1. gas-phase oxidative addition Rh(C2H4)2(acac) + NH3 → RhH(C2H4)2(acac)(NH2), acac: acetylacetonate: ωB97X-D3(BJ) entropy change of the reaction at 298 K and 1 bar -134.6 J/(mol K), ZPE correction to ΔH_rxn -0.3 kJ mol⁻¹
2. oxidative addition reaction IrCl(CO)3 + Si2H6 → Ir(SiH3)2Cl(CO)3 in the gas phase: ωB97X-D3(BJ) entropy change of the reaction at 298 K and 1 bar -165.6 J/(mol K), ZPE correction to ΔH_rxn 8.4 kJ mol⁻¹
3. gas-phase ligand exchange via proton transfer TiCl4 + CH3CH(CH3)OH → Ti(CH3CH(CH3)O)Cl3 + HCl: ωB97X-D3(BJ) entropy change of the reaction at 298 K and 1 bar -2.0 J/(mol K), ZPE correction to ΔH_rxn -11.1 kJ mol⁻¹
4. vapor-phase ligand metathesis of TaF5 with TiCl4 giving TaClF4 and TiCl3F: ωB97X-D3(BJ) entropy change of the reaction at 298 K and 1 bar 19.9 J/(mol K), ZPE correction to ΔH_rxn 0.2 kJ mol⁻¹
5. the gas-phase ligand exchange RhCl(PF3)2 + AlH3 → RhH(PF3)2 + AlH2Cl: ωB97X-D3(BJ) entropy change of the reaction at 298 K and 1 bar 18.8 J/(mol K), ZPE correction to ΔH_rxn 3.3 kJ mol⁻¹
6. gas-phase reaction MoOF4 + SiH(NH2)3 → MoH(OSi(NH2)3)F4, second reactant: a molecular model of a hydride on nitride; surface modeled: silicon nitride: ωB97X-D3(BJ) (ωB97X-V for some structures) (remark: the new group bends back onto the metal, which a surface may not allow) entropy change of the reaction at 298 K and 1 bar -190.5 J/(mol K), ZPE correction to ΔH_rxn 11.7 kJ mol⁻¹
7. gas-phase reaction MoH2Cp2 + Si(NH2)4 → MoH2(NHSi(NH2)3)Cp + CpH, second reactant: a molecular model of an amino group; surface modeled: silicon nitride: ωB97X-D3(BJ) (remark: the new group bends back onto the metal, which a surface may not allow) entropy change of the reaction at 298 K and 1 bar 25.8 J/(mol K), ZPE correction to ΔH_rxn -3.5 kJ mol⁻¹
8. gas-phase formation of MoO2(SiH3)I and HI from MoO2I2 and SiH4 by silylation: ωB97X-D3(BJ) (remark: a species has a lower, rearranged form) entropy change of the reaction at 298 K and 1 bar 21.0 J/(mol K), ZPE correction to ΔH_rxn -5.6 kJ mol⁻¹
9. gas-phase reaction between TaBr5 and SiH3 yielding TaBr4 and SiH3Br by abstraction: ωB97X-D3(BJ) entropy change of the reaction at 298 K and 1 bar 16.5 J/(mol K), ZPE correction to ΔH_rxn 9.2 kJ mol⁻¹
10. oxidative addition reaction RuCl2(CO)2 + Si2H6 → Ru(SiH3)2Cl2(CO)2 in the gas phase: ωB97X-D3(BJ) (remark: a species has a lower, rearranged form; the path may end in a higher isomer of the product; a species is a high-lying triplet, not what would really form) entropy change of the reaction at 298 K and 1 bar -139.6 J/(mol K), ZPE correction to ΔH_rxn 2.3 kJ mol⁻¹
11. gas-phase reaction SiCl(CH3)3 + Si(OSiH3)3 → Si(CH3)3 + SiCl(OSiH3)3, second reactant: a molecular model of an E′ centre, which is a threefold Si with an unpaired electron; surface modeled: silica: ωB97X-D3(BJ) entropy change of the reaction at 298 K and 1 bar -1.5 J/(mol K), ZPE correction to ΔH_rxn 0.4 kJ mol⁻¹
12. the gas-phase protolysis NbCl5 + N2H4 → Nb(NH2NH)Cl4 + HCl: ωB97X-D3(BJ) entropy change of the reaction at 298 K and 1 bar -22.1 J/(mol K), ZPE correction to ΔH_rxn -9.3 kJ mol⁻¹
13. vapor-phase ligand metathesis of BCl3 with Si2H6 giving BHCl2 and SiH3SiH2Cl: ωB97X-D3(BJ) entropy change of the reaction at 298 K and 1 bar 26.0 J/(mol K), ZPE correction to ΔH_rxn 4.4 kJ mol⁻¹
14. the gas-phase abstraction Cu(iPr-amd) + H → Cu(CH3CH(CH2)NC(CH3)NCH(CH3)CH3) + H2, iPr-amd: N,N'-diisopropylacetamidinate: ωB97X-D3(BJ) entropy change of the reaction at 298 K and 1 bar 5.3 J/(mol K), ZPE correction to ΔH_rxn -6.8 kJ mol⁻¹
15. the gas-phase abstraction Ru(EtCp)2 + H → Ru(cyclo[C(CHCH3)CHCHCHCH])(EtCp) + H2: ωB97X-D3(BJ) entropy change of the reaction at 298 K and 1 bar 34.6 J/(mol K), ZPE correction to ΔH_rxn -11.8 kJ mol⁻¹
16. gas-phase ligand exchange Ru(C2H5)Cp(CO)2 + AlH3 → RuH(C2H5)(CO)2 + AlH2Cp: ωB97X-D3(BJ) (ωB97X-V for some structures) entropy change of the reaction at 298 K and 1 bar 46.2 J/(mol K), ZPE correction to ΔH_rxn -0.1 kJ mol⁻¹
17. the gas-phase protolysis SiHCl3 + (CH3)3CNH2 → SiCl3NHC(CH3)3 + H2: ωB97X-D3(BJ) entropy change of the reaction at 298 K and 1 bar -51.0 J/(mol K), ZPE correction to ΔH_rxn -20.8 kJ mol⁻¹
18. gas-phase formation of CH3SiCl(CH3)SiH3 and CH4 from SiCl(CH3)3 and SiH4 by silylation: ωB97X-D3(BJ) entropy change of the reaction at 298 K and 1 bar 14.1 J/(mol K), ZPE correction to ΔH_rxn 4.4 kJ mol⁻¹
19. gas-phase silylation Pt(CH3)2(cod) + Si2H6 → Pt(SiH3)(CH3)(cod) + SiH3CH3, cod: 1,5-cyclooctadiene: ωB97X-D3(BJ) entropy change of the reaction at 298 K and 1 bar 9.5 J/(mol K), ZPE correction to ΔH_rxn 1.0 kJ mol⁻¹
20. the gas-phase reaction Ru(C2H5)Cp(CO) + Si(CH3)(OSiH3)3 → Ru(Si(OSiH3)3)(C2H5)(CH3)Cp(CO), second reactant: a molecular model of a methyl; surface modeled: a low-k organosilicate: ωB97X-D3(BJ) entropy change of the reaction at 298 K and 1 bar -214.0 J/(mol K), ZPE correction to ΔH_rxn 13.3 kJ mol⁻¹
21. gas-phase reaction Si(CH3)3(N(CH3)2) + Si(OH)2(OSiH3)2 → Si(CH3)3(OSi(OH)(OSiH3)2) + HN(CH3)2, second reactant: a molecular model of a geminal silanol; surface modeled: silica: ωB97X-D3(BJ) entropy change of the reaction at 298 K and 1 bar -11.1 J/(mol K), ZPE correction to ΔH_rxn 3.3 kJ mol⁻¹
22. vapor-phase ligand metathesis of WBr5 with Si2H6 giving WHBr4 and SiH3SiH2Br: ωB97X-D3(BJ) entropy change of the reaction at 298 K and 1 bar 25.3 J/(mol K), ZPE correction to ΔH_rxn 3.2 kJ mol⁻¹
23. gas-phase silylation Ni(tmeda)Cl2 + Si2H6 → Ni(tmeda)(SiH3)Cl + SiH3Cl, tmeda: tetramethylethylenediamine: ωB97X-D3(BJ) entropy change of the reaction at 298 K and 1 bar -19.9 J/(mol K), ZPE correction to ΔH_rxn 4.7 kJ mol⁻¹
24. the gas-phase insertion AlH(CH3)2 + SiH2 → AlH(SiH2CH3)(CH3): ωB97X-D3(BJ) entropy change of the reaction at 298 K and 1 bar -153.1 J/(mol K), ZPE correction to ΔH_rxn 18.7 kJ mol⁻¹